DFT results

r2SCAN+rVV10 run on P3121 GeO2(10-11) on Fm-3m Li2Se(110) finished: work per unit area to separate the interface into two free surfaces = 0.95 J/m², potential step due to the interface dipole = 0.68 eV